SCAN predicts that tetragonal HfTi<sub>5</sub>Cr<sub>2</sub>N<sub>8</sub> in I4/mmm, tetragonal (remark: not the ground state; doubtful: it includes the strain energy of another functional's geometry) has a mixing enthalpy with respect to P4/mmm Ti<sub>3</sub>CrN<sub>4</sub> and P4/mmm Hf<sub>3</sub>CrN<sub>4</sub> of 23.60 meV/atom.